PET-MAD-S 1.6 (machine-learned potential) gives Ga2In2N3Sb (space group Pm, monoclinic) a lowest optical-branch frequency at the BZ center (negative for an imaginary mode) of 47.16 cm⁻¹. PBEsol gives Ga2InAs3 (space group P3m1, trigonal) (biaxially strained by +0.8% in the (10-10) plane) (remark: without LO-TO splitting) a highest Γ-point phonon frequency of 250 cm⁻¹.